{"compound": "BaCoTe3", "space_group": "P4mm, No. 99", "method": "r2SCAN meta-GGA", "formation energy from the elements [eV per atom]": -0.7}
{"compound": "Ti2CrSn4", "space_group": "Cmce, No. 64", "method": "r2SCAN meta-GGA", "cell volume per atom [Å^3/atom]": 21}
{"compound": "SrGdMnCrO6", "space_group": "P2_1, No. 4", "method": "r2SCAN+U", "formation energy from the elements [eV per atom]": -2.8}
{"compound": "TaIr", "space_group": "Pmma, No. 51", "method": "r2SCAN+rVV10", "crystal density [g/cm^3]": 19.72, "crystal binding energy relative to isolated atoms [eV per atom]": 8.61, "N(EF) [per eV per atom]": 0.698}
{"compound": "PON", "space_group": "I212121", "system": "(100) surface", "method": "r2SCAN+rVV10", "specific surface energy [J/m²]": 1.4}
{"compound": "Li2CoN", "space_group": "P-3m1, No. 164", "system": "double counting: fixed, bands: r2scan, kelvin: 600", "method": "r2SCAN+DMFT at 600 K with a fixed double counting, paramagnetic", "PM-state E_gap (DMFT) [eV]": 0.0, "largest single-axis instantaneous local moment from dynamical mean-field theory [Bohr magnetons]": 1.73}
{"compound": "HfTi4As3", "space_group": "Pnma", "method": "r2SCAN, quasi-harmonic to first order", "thermal expansion coefficient along the c axis at 300 K calculated with r2SCAN [ppm/°C]": 6.7}
{"compound": "W3N5", "space_group": "Cm, No. 8", "method": "r2SCAN meta-GGA", "formation energy from the elements [eV per atom]": -0.5}
{"compound": "V9Cr3Ni4", "space_group": "P4/mmm", "method": "r2SCAN meta-GGA", "formation energy from the elements [eV per atom]": 0.0}
{"compound": "NiPd6InTe", "space_group": "C2/m", "method": "r2SCAN meta-GGA", "crystal density [g/cm^3]": 10.78, "E_hull (compound itself excluded from the hull) [meV per atom]": 36, "crystal binding energy relative to isolated atoms [eV per atom]": 4.09, "N(EF) [per eV per atom]": 0.54}
{"compound": "L12 Fe3Ga(111) surface", "method": "r2SCAN meta-GGA", "specific surface energy [J/m²]": 2.0}
{"compound": "YReFe", "space_group": "Imma, No. 74", "method": "r2SCAN meta-GGA", "net magnetic moment μ [μB per atom]": 0.0}